Simulation summary

- orthorhombic Co<sub>7</sub>RhW (Imm2): PBEsol density of states within about 0.4 eV of the Fermi level 1.323 states/eV per atom, spin polarisation near the Fermi level -35.12 %, largest spin moment on one atom 1.289 μB
- tetragonal Ag<sub>6</sub>AlGaMg<sub>8</sub> (I4/mmm): LDA density of states within about 0.4 eV of the Fermi level 0.305 states/eV per atom
- rhombohedral BCl<sub>12</sub>Sc<sub>7</sub> (R-3), Ti at the Sc position (Ti<sub>Sc</sub>) (next to 6 Cl), 1 out of 14: r2SCAN+D3(BJ)-ATM (remark: doubtful: the cells may be in different spin or electronic states, so their differences needn't come from the stated change) density of states within about 0.4 eV of the Fermi level 0.353 states/eV per atom, spin polarisation near the Fermi level -5.58 %, net spin moment of the cell 1.285 μB
- triclinic NbTa<sub>4</sub>Ti<sub>2</sub> (P-1): HSE06 density of states within about 0.4 eV of the Fermi level 1.024 states/eV per atom
- Zr4NiSi4 (C2/m), neutral Si vacancy (9-fold site), 27-atom cell: HSE06 (remark: doubtful: the average over energy may be far from the value at the Fermi level itself, and can even change the other way) density of states within about 0.4 eV of the Fermi level 0.438 states/eV per atom
- CoAg7 (Fmmm): PBEsol density of states within about 0.4 eV of the Fermi level 0.617 states/eV per atom, spin polarisation near the Fermi level -52.64 %, largest spin moment on one atom 1.754 μB
- rhombohedral B<sub>6</sub>C (R-3m), Ga at the B position (Ga<sub>B</sub>) (next to 1 C), 1 out of 48: PBEsol (remark: doubtful: the cell isn't fully relaxed) density of states within about 0.4 eV of the Fermi level 0.147 states/eV per atom
- monoclinic Al<sub>6</sub>CuNi<sub>3</sub>Pt<sub>2</sub> (Cm), Ga at the Pt position (Ga<sub>Pt</sub>) (next to 8 Al, 1 Cu, 4 Ni and 1 Pt), 1 out of 6: r2SCAN+rVV10 density of states within about 0.4 eV of the Fermi level 0.264 states/eV per atom
- HfNbO4 (P-421m): r2SCAN+D3(BJ) density of states within about 0.4 eV of the Fermi level 0.567 states/eV per atom
- MoAl5 (C2/c): PBEsol density of states within about 0.4 eV of the Fermi level 0.268 states/eV per atom
- tetragonal P<sub>2</sub>Rh<sub>2</sub>Sr (I4/mmm), neutral P on the Rh site (P<sub>Rh</sub>), 25-atom host supercell: PBEsol density of states within about 0.4 eV of the Fermi level 0.485 states/eV per atom
- Hf6C (P-31m), B substituting for C, 1 in 4: PBEsol density of states within about 0.4 eV of the Fermi level 0.887 states/eV per atom
- tetragonal BaNPt (P4<sub>2</sub>/mmc): HSE06 density of states within about 0.4 eV of the Fermi level 0.246 states/eV per atom
- TaW3S7Se (Pm), neutral S vacancy (site 6 of 7), 24-atom cell: r2SCAN+D3(BJ) density of states within about 0.4 eV of the Fermi level 0.282 states/eV per atom
- ZrWMo2S8 (P3m1), Bi substituting for Mo (site 2 of 2), 1 in 8: rVV10 density of states within about 0.4 eV of the Fermi level 0.234 states/eV per atom
- tetragonal Pd<sub>2</sub>Pt<sub>9</sub>Ru (P4/mmm), Au at the Pt position (Au<sub>Pt</sub>) (site 1 of 4), 1 out of 18: PBEsol density of states within about 0.4 eV of the Fermi level 1.405 states/eV per atom
- rock-salt CdSe, Bi at the Cd position (Bi<sub>Cd</sub>), 1 out of 16: r2SCAN density of states within about 0.4 eV of the Fermi level 0.091 states/eV per atom
- tetragonal CaFeIrP<sub>2</sub> (I-4m2), neutral Ir monovacancy (V<sub>Ir</sub>), 25-atom host supercell: LAK density of states within about 0.4 eV of the Fermi level 0.401 states/eV per atom
- monoclinic CMo<sub>5</sub>N<sub>7</sub>Nb<sub>3</sub> (Pm), neutral C on the N site (C<sub>N</sub>) (site 3 of 7), 32-atom host supercell: r2SCAN density of states within about 0.4 eV of the Fermi level 0.283 states/eV per atom
- tetragonal Hf<sub>2</sub>MnRh (P4/mmm), neutral Mn on the Rh site (Mn<sub>Rh</sub>), 32-atom host supercell: r2SCAN+rVV10 density of states within about 0.4 eV of the Fermi level 0.558 states/eV per atom
- cubic CaSnZn (F-43m), neutral Ca on the Sn site (Ca<sub>Sn</sub>), 24-atom host supercell: HSE06 density of states within about 0.4 eV of the Fermi level 0.255 states/eV per atom
- hexagonal CW, La at the W position (La<sub>W</sub>), 1 out of 18: r2SCAN (remark: doubtful: the average over energy may be far from the value at the Fermi level itself, and can even change the other way) density of states within about 0.4 eV of the Fermi level 0.281 states/eV per atom
- Mg2Pd3Cu3 (Pmmm), Ag substituting for Cu (next to 4 Cu, 4 Mg and 4 Pd), 1 in 12: TM density of states within about 0.4 eV of the Fermi level 0.254 states/eV per atom
- monoclinic B<sub>4</sub>Co<sub>3</sub>Ni (Cm): HSE06 density of states within about 0.4 eV of the Fermi level 0.213 states/eV per atom
- rhombohedral Re<sub>3</sub>S<sub>4</sub>TaTe<sub>4</sub> (R3m): r2SCAN+SOC density of states within about 0.4 eV of the Fermi level 0.393 states/eV per atom
- tetragonal NbPd<sub>6</sub>Sc (P4/mmm), Pt at the Pd position (Pt<sub>Pd</sub>) (next to 4 Nb and 8 Pd), 1 out of 24: N12 density of states within about 0.4 eV of the Fermi level 0.490 states/eV per atom
- orthorhombic CaIrO<sub>8</sub>Ti<sub>2</sub> (Cmmm): OFR2 density of states within about 0.4 eV of the Fermi level 0.414 states/eV per atom
- monoclinic Cu<sub>9</sub>Mg<sub>2</sub>Y (C2/m), neutral Mg monovacancy (V<sub>Mg</sub>), 36-atom host supercell: GAM density of states within about 0.4 eV of the Fermi level 0.414 states/eV per atom
- tetragonal GeSb<sub>2</sub>Ti<sub>5</sub> (I4/mcm): r2SCAN density of states within about 0.4 eV of the Fermi level 0.800 states/eV per atom
- Ba2MgRuO6 (Fm-3m), Mo substituting for Ru, 1 in 4: r2SCAN+rVV10 (remark: not the ground state) density of states within about 0.4 eV of the Fermi level 0.263 states/eV per atom, spin polarisation near the Fermi level 96.48 %, net spin moment of the cell 6 μB, largest spin moment on one atom 1.181 μB
- orthorhombic Co<sub>2</sub>N (Pbcn), neutral Co monovacancy (V<sub>Co</sub>), 24-atom host supercell: v2-sregTM density of states within about 0.4 eV of the Fermi level 0.904 states/eV per atom
- Ba2Au3Ge (Pmm2), Pd substituting for Au (next to 3 Au), 8.33% Pd: r2SCAN+SOC density of states within about 0.4 eV of the Fermi level 0.505 states/eV per atom